Calculated properties

crystal & space group & case & functional & density of states within about 0.4 eV of the Fermi level [states/eV per atom] \\
\hline
Mg3Y3Ag2Zn & P31m & neutral Mg-on-Ag antisite, 27-atom cell & DFT-PBEsol & 0.780 \\
Sr2Pt4NiGe3 & P-4m2 & - & DFT-r2SCAN & 0.667 \\
HfNb₄C₃ (hafnium niobium carbide) & P6₃/mmc & Zr_{Hf}, x_Zr = 25% & DFT-r2SCAN & 0.535 \\
Ca₃Au₂Ga₇ intermetallic & C2/m & Caᵢ×, supercell of 36 atoms & DFT-HSE06 & 0.274 \\